DFT results

Sc2Ir5Sn (#55) | DFT (r2SCAN) | real dielectric function ε1(633 nm) 15 | imaginary part of the relative permittivity at 633 nm 26
NbAuZn2 (#123) | DFT (r2SCAN) | real dielectric function ε1(633 nm) -4.1 | imaginary part of the relative permittivity at 633 nm 17
Au5Si2Bi2 (P-1) | DFT (r2SCAN) | real dielectric function ε1(633 nm) -9.8 | imaginary part of the relative permittivity at 633 nm 26
La2ScAgO (#123) | DFT (r2SCAN) | real dielectric function ε1(633 nm) -5.6 | imaginary part of the relative permittivity at 633 nm 21
ZrPdAl (#63) | DFT (r2SCAN) | real dielectric function ε1(633 nm) -3.2 | imaginary part of the relative permittivity at 633 nm 17
ScCu2Ge2 (#139) | DFT (r2SCAN) | real dielectric function ε1(633 nm) -1.3 | imaginary part of the relative permittivity at 633 nm 21
PtAuGa (#44) | DFT (r2SCAN) | real dielectric function ε1(633 nm) -5.8 | imaginary part of the relative permittivity at 633 nm 19
CaRhZn2Ga (#44) | DFT (r2SCAN) | real dielectric function ε1(633 nm) -7.7 | imaginary part of the relative permittivity at 633 nm 11
Hf4ZrC5 (#87) | DFT (r2SCAN) | real dielectric function ε1(633 nm) 3.2 | imaginary part of the relative permittivity at 633 nm 15
Mg5Ir6Sn (Cmmm) | DFT (r2SCAN) | real dielectric function ε1(633 nm) -0.20 | imaginary part of the relative permittivity at 633 nm 13
Ga3Al (#65) | DFT (r2SCAN) | real dielectric function ε1(633 nm) -63 | imaginary part of the relative permittivity at 633 nm 15
Ca3Pt8In (R3m) | DFT (r2SCAN) | real dielectric function ε1(633 nm) -2.6 | imaginary part of the relative permittivity at 633 nm 21